First-principles data

Calculations on Ti₂Ge₅C₇ [R3m, #160] (+2.4% biaxial strain in (0001), no Poisson relaxation) with DFT (r2SCAN) yield a lowest zone-center optical phonon frequency (negative if imaginary) of 60.97 cm^-1, an ε∞ (isotropic average) of 10.22 and a n_avg (long-wavelength limit, mean over directions) of 3.196. Calculations on B3 BeS (+3% biaxial strain in (001), no Poisson relaxation) with PET-OMat-S (machine-learned potential) (remark: without LO-TO splitting) yield an ω_max(Γ) of 514 cm^-1. Calculations on SnPtRhMn [F4̄3m, #216] with DFT (PBEsol) yield a formation energy of -0.33 eV per atom. Calculations on Sn₃Mn₄Sr₄Ge [I4mm, #107] with PET-OMat-S (machine-learned potential) (remark: not the ground state; doubtful: the cell and its end members may not have kept one structure) yield an enthalpy of mixing ΔH_mix from the P4/nmm end members SrMnSn and SrMnGe of 11.65 meV per atom. Calculations on WBaO₃ [Pm3̄m, #221] with DFT (r2SCAN) yield a volume of 13.2 Å3/atom. Calculations on Y₄Te₃Se₅ [Fmm2, #42] with DFT-LDA yield a DOS near EF (about ±0.4 eV) of 0.176 states/eV per atom. With DFT-LDA, we obtain for Zr₃S₂Se₄ [P3̄m1, #164] (remark: doubtful: it includes the strain energy of another functional's geometry) a formation energy of -1.44 eV per atom. With r2SCAN+rVV10, we obtain for ZnAgPd₂ [Fm3̄m, #225] a volume of 14.9 Å3/atom. With hybrid DFT (HSE06), we obtain for RuWSi₂ [P6̄m2, #187] (remark: doubtful: it includes the strain energy of another functional's geometry) a formation energy of -0.32 eV per atom. Calculations on CaF₂ [Fm3̄m, #225] (sheared by +1.12% between the [110] and [001] axes) with AM05 yield a calculated Eg of 7.31 eV. Experimentally, unstrained CaF2 (Fm-3m) has a band gap of 12.1 eV. With DFT (PBEsol), we obtain for CaO₂ [C2/c, #15] (-1.5% biaxial strain parallel to (001)) a lowest zone-center optical phonon frequency (negative if imaginary) of 169.8 cm^-1, an isotropic average of the lattice thermal conductivity tensor at 300 K of 13.97 W/mK and an isotopically pure lattice thermal conductivity κ_pure at 300 K, averaged over x, y and z of 14.17 W/mK. Calculations on RuMnYSi₂ [I4̄m2, #119] with DFT-LDA yield a DOS near EF (about ±0.4 eV) of 0.588 states/eV per atom, a DOS spin polarization near EF of -22.71 % and a largest atomic spin magnetic moment of 2.421 μ_B.